Simulation summary

The dilute limit of Ge doping in IrO2 [P42/mnm, No. 136] was studied in r2SCAN (remark: it replaces Ir), where its heat of solution at saturation equals 0.45 eV and its change of volume equals -3.5 Å³ per solute atom.
The dilute limit of Ag doping in C54 TiGe2 [Fddd, No. 70] was studied in r2SCAN (remark: it replaces Ge), where its heat of solution at saturation equals 1.31 eV and its change of volume equals 6.0 Å³ per solute atom.
The dilute limit of Bi doping in eta-carbide-type Ti4Ni2O was studied in r2SCAN (remark: it replaces Ni), where its heat of solution at saturation equals 1.21 eV and its change of volume equals 12.7 Å³ per solute atom.
Within r2SCAN, a dilute Zn solute in delta-AuSn [P63/mmc] (remark: it replaces Sn) is found to have a heat of solution at saturation of 0.21 eV and a change of volume of -10.4 Å³ per solute atom.
The dilute Hf_Mn defect in ζ-Mn2N [Pbcn, No. 60] was studied in r2SCAN, where its heat of solution at saturation equals 1.47 eV and its change of volume equals 5.9 Å³ per solute atom.
Within r2SCAN, the dilute Hf_Mo defect in α-MoB is found to have a heat of solution at saturation of 0.38 eV and a change of volume of 3.9 Å³ per solute atom.
Within r2SCAN, the dilute limit of Ca doping in anti-ThCr2Si2-type Gd2BiO2 (remark: it replaces Gd) is found to have a heat of solution at saturation of 0.27 eV and a change of volume of 4.5 Å³ per solute atom.
The dilute N_B defect in Sc2Rh5ZnB2 [P4/mbm, No. 127] was studied in r2SCAN, where its heat of solution at saturation equals 3.23 eV and its change of volume equals -0.4 Å³ per solute atom.